## fluorinated monoclinic HfO2(-111) surface with 18.3 F atoms per nm², recoil ejection of HfF from the surface, 13.84 eV recoil of HfF as a whole along the outward surface normal, with 3 Hf-O and 4 Hf-F bonds to the surface and Hf 1.78 Å below the highest atom, 1.31 nm² cell, 0 K, single trajectory
r2SCAN molecular dynamics results
angle of its flight from the normal (as the HfF3 comes clear): 13 degrees
kinetic energy of its lateral motion (as the HfF3 comes clear): 0.15 eV
kinetic energy of its rotation and vibration (as the HfF3 comes clear): 0.24 eV
kinetic energy of the slab (as the HfF3 comes clear): 2.04 eV
largest displacement in the slab (as the HfF3 comes clear): 1.53 Å